MnRuTa2 (P4/mmm)
functional: DFT (r2SCAN)
magnitude of the Mn quadrupole coupling constant: 10.9 MHz
max. NQR freq. (Mn): 3.26 MHz
main component Vzz of the EFG tensor at Ru: 3.78 ×10²¹ V/m²
asymmetry parameter of the electric field gradient at Ru: 0.00
magnitude of the Ru quadrupole coupling constant: 42.1 MHz
max. NQR freq. (Ru): 12.6 MHz

BaCoGe2 (Cmcm)
functional: DFT (r2SCAN)
magnitude of the Co quadrupole coupling constant: 15.0 MHz
max. NQR freq. (Co): 3.11 MHz

BiCuSe2 (Pnma)
functional: r2SCAN+rVV10
magnitude of the Cu quadrupole coupling constant: 1.77 MHz
max. NQR freq. (Cu): 0.896 MHz

Rh3In2Sb (Cmcm)
functional: DFT (r2SCAN)
magnitude of the Sb quadrupole coupling constant: 105 MHz
max. NQR freq. (Sb): 30.9 MHz

ZnNiP2O7 (P-1)
functional: r2SCAN+U
magnitude of the Ni quadrupole coupling constant: 30.4 MHz
max. NQR freq. (Ni): 15.2 MHz

BaF11NaZr2 (I4_1/a)
functional: DFT (r2SCAN)
magnitude of the Ba quadrupole coupling constant: 33.7 MHz
max. NQR freq. (Ba): 19.3 MHz
main component Vzz of the EFG tensor at Zr: 8.17 ×10²¹ V/m²
asymmetry parameter of the electric field gradient at Zr: 0.33
magnitude of the Zr quadrupole coupling constant: 34.8 MHz
max. NQR freq. (Zr): 10.2 MHz

Hf2Cr3Si (R-3m)
functional: DFT (r2SCAN)
magnitude of the Cr quadrupole coupling constant: 17.6 MHz
max. NQR freq. (Cr): 9.20 MHz
main component Vzz of the EFG tensor at Si: -2.52 ×10²¹ V/m²
asymmetry parameter of the electric field gradient at Si: 0.01

Ge4Ir3La2Sc (P-4m2)
functional: DFT (r2SCAN)
magnitude of the Sc quadrupole coupling constant: 12.3 MHz
max. NQR freq. (Sc): 2.64 MHz

CaNi4Al8 (I4/mmm)
functional: DFT (r2SCAN)
magnitude of the Ni quadrupole coupling constant: 10.4 MHz
max. NQR freq. (Ni): 5.37 MHz

Ba2GeInPt6 (C2/m)
functional: DFT (r2SCAN)
magnitude of the In quadrupole coupling constant: 412 MHz
max. NQR freq. (In): 68.5 MHz
main component Vzz of the EFG tensor at Ge: -9.10 ×10²¹ V/m²
asymmetry parameter of the electric field gradient at Ge: 0.40
magnitude of the Ge quadrupole coupling constant: 43.1 MHz
max. NQR freq. (Ge): 7.09 MHz

Th(NO3)2(OH)2·2H2O (C2/c)
functional: r2SCAN+rVV10
magnitude of the N quadrupole coupling constant: 0.267 MHz
max. NQR freq. (N): 0.263 MHz

Ac2CoScO6 (C2/m)
functional: r2SCAN+U
magnitude of the Sc quadrupole coupling constant: 1.43 MHz
max. NQR freq. (Sc): 0.298 MHz
main component Vzz of the EFG tensor at Ac: -6.45 ×10²¹ V/m²
asymmetry parameter of the electric field gradient at Ac: 0.89

Sr2Mg2Pt (C2/c)
functional: DFT (r2SCAN)
magnitude of the Mg quadrupole coupling constant: 8.04 MHz
max. NQR freq. (Mg): 2.30 MHz

Rb3Sb2ScTe6 (C2/m)
functional: r2SCAN+rVV10
magnitude of the Sb quadrupole coupling constant: 9.91 MHz
max. NQR freq. (Sb): 2.97 MHz

C2ClN2NiRb (I4/mmm)
functional: DFT (r2SCAN)
magnitude of the Cl quadrupole coupling constant: 16.0 MHz
max. NQR freq. (Cl): 8.00 MHz

Ba2BiCaO5 (Cmc2_1)
functional: DFT (r2SCAN)
magnitude of the Bi quadrupole coupling constant: 202 MHz
max. NQR freq. (Bi): 32.6 MHz

Bi2La4N (I4/mmm)
functional: r2SCAN+rVV10
magnitude of the N quadrupole coupling constant: 2.23 MHz
max. NQR freq. (N): 1.67 MHz

N2O6Sr (Fdd2)
functional: DFT (r2SCAN)
magnitude of the N quadrupole coupling constant: 0.298 MHz
max. NQR freq. (N): 0.252 MHz

K2CuF4 (Cmce)
functional: r2SCAN+U
magnitude of the Cu quadrupole coupling constant: 120 MHz
max. NQR freq. (Cu): 60.2 MHz

AsCaCdPSr (Cmc2_1)
functional: r2SCAN+rVV10
magnitude of the Ca quadrupole coupling constant: 1.47 MHz
max. NQR freq. (Ca): 0.310 MHz
main component Vzz of the EFG tensor at Cd: 6.57 ×10²¹ V/m²
asymmetry parameter of the electric field gradient at Cd: 0.24
main component Vzz of the EFG tensor at As: -11.1 ×10²¹ V/m²
asymmetry parameter of the electric field gradient at As: 0.02

FeHfV (Imma)
functional: DFT (r2SCAN)
magnitude of the V quadrupole coupling constant: 1.45 MHz
max. NQR freq. (V): 0.310 MHz
main component Vzz of the EFG tensor at Fe: -1.30 ×10²¹ V/m²
asymmetry parameter of the electric field gradient at Fe: 0.35

CsGdO8W2 (P-3m1)
functional: DFT (r2SCAN)
magnitude of the Gd quadrupole coupling constant: 223 MHz
max. NQR freq. (Gd): 112 MHz
main component Vzz of the EFG tensor at W: 3.14 ×10²¹ V/m²
asymmetry parameter of the electric field gradient at W: 0.00

Co4Mg3Si4 (I-43m)
functional: DFT (r2SCAN)
magnitude of the Co quadrupole coupling constant: 41.0 MHz
max. NQR freq. (Co): 8.79 MHz
main component Vzz of the EFG tensor at Si: -7.00 ×10²¹ V/m²
asymmetry parameter of the electric field gradient at Si: 0.00

GaNbO4 (Pnc2)
functional: DFT (r2SCAN)
magnitude of the Nb quadrupole coupling constant: 99.1 MHz
max. NQR freq. (Nb): 16.4 MHz

GaNi2Zr2 (Immm)
functional: DFT (r2SCAN)
magnitude of the Ni quadrupole coupling constant: 13.8 MHz
max. NQR freq. (Ni): 7.41 MHz
main component Vzz of the EFG tensor at Ga: 4.00 ×10²¹ V/m²
asymmetry parameter of the electric field gradient at Ga: 0.90
magnitude of the Ga quadrupole coupling constant: 16.5 MHz
max. NQR freq. (Ga): 9.30 MHz

BiThNSe2 (P4/nmm)
functional: r2SCAN+rVV10
magnitude of the Th quadrupole coupling constant: 2786 MHz
max. NQR freq. (Th): 836 MHz
main component Vzz of the EFG tensor at N: 0.83 ×10²¹ V/m²
asymmetry parameter of the electric field gradient at N: 0.00
magnitude of the N quadrupole coupling constant: 0.410 MHz
max. NQR freq. (N): 0.308 MHz

Ge2Mg2Sr (I4/mmm)
functional: DFT (r2SCAN)
magnitude of the Mg quadrupole coupling constant: 1.19 MHz
max. NQR freq. (Mg): 0.356 MHz
main component Vzz of the EFG tensor at Ge: 11.1 ×10²¹ V/m²
asymmetry parameter of the electric field gradient at Ge: 0.00
magnitude of the Ge quadrupole coupling constant: 52.8 MHz
max. NQR freq. (Ge): 8.80 MHz

NbScZn17 (R3m)
functional: DFT (r2SCAN)
magnitude of the Nb quadrupole coupling constant: 11.9 MHz
max. NQR freq. (Nb): 1.99 MHz

MgZnGe (P4/nmm)
functional: DFT (r2SCAN)
magnitude of the Zn quadrupole coupling constant: 3.82 MHz
max. NQR freq. (Zn): 1.14 MHz

Mg14MnO16Ti (Pmmm)
functional: r2SCAN+U
magnitude of the Ti quadrupole coupling constant: 31.5 MHz
max. NQR freq. (Ti): 6.75 MHz

Ba3Ga2InSr3 (P-62m)
functional: DFT (r2SCAN)
magnitude of the Sr quadrupole coupling constant: 15.9 MHz
max. NQR freq. (Sr): 2.58 MHz
main component Vzz of the EFG tensor at In: -6.43 ×10²¹ V/m²
asymmetry parameter of the electric field gradient at In: 0.08
magnitude of the In quadrupole coupling constant: 120 MHz
max. NQR freq. (In): 20.0 MHz

SrPt2ZnAl (I-4m2)
functional: DFT (r2SCAN)
magnitude of the Zn quadrupole coupling constant: 5.64 MHz
max. NQR freq. (Zn): 1.69 MHz
main component Vzz of the EFG tensor at Al: -0.46 ×10²¹ V/m²
asymmetry parameter of the electric field gradient at Al: 0.00
magnitude of the Al quadrupole coupling constant: 1.63 MHz
max. NQR freq. (Al): 0.488 MHz